{"formula": "amorphous InGaZnO4 of low density (4.75 g/cm³)", "case": "O atom (bonded to 2 Ga and 1 Zn at 1.82 to 1.99 Å), defect-free, quenched sample 3", "xc": "r2SCAN meta-GGA", "remark": "such values missed their lab check; a learned potential made the glass", "NQCC C_Q for ¹⁷O [MHz]": 4.92, "EFG tensor asymmetry": 0.33}